Computed values

| crystal | case | theory | shortest Pb···Pb contact between neighboring molecules [angstrom] |
|---|---|---|---|
| solid Li2Pb2(OtBu)6 | molecular crystal, space group P21/c, 2 formula units per primitive cell | rev-vdW-DF2 | 4.19 |